At the r2SCAN+rVV10 with PBEsol's Born charges and ε∞ level, (La, Na) co-doped Ruddlesden-Popper Sr<sub>4</sub>Ti<sub>3</sub>O<sub>10</sub> (1 La and 1 Na on Sr sites per 2 formula units) (most stable configuration found, fully relaxed (zero stress), space group P1, RP cell axes ordered a ≤ b, single domain, clamped, 0 K) (remark: this method missed its lab check; the Ruddlesden-Popper cell can't hold tilts that may lower it; the cell is polar, so this may be a frozen ferroelectric's response; its force constants are noisier than usual) shows an induced polarisation along the b axis at 1 MV/cm (softer polarity) of 11.31 μC/cm2 and an energy storage density at 1 MV/cm along b, in the softer direction of 4.88 J/cm³.